Calculated properties

* Re2Al [I4/mmm]: rSCAN (remark: doubtful) mean Fermi velocity ⟨v_F⟩ 4.874 10⁵ m/s
* Cu2STe [P-4m2]: r2SCAN-L heat of formation -0.2 eV atom⁻¹
* ordered W1.5Mo0.5Ru [Cmmm, no. 65]: PET-OMAD-S (machine-learned potential) lowest zone-centre optic mode frequency (negative when imaginary) -61.88 cm-1
* V2Ag5Au3 intermetallic [Amm2, no. 38]: AM05 electronic density of states near the Fermi level (within about 0.4 eV) 0.781 states/eV per atom, largest on-site spin moment 0.000 Bohr magnetons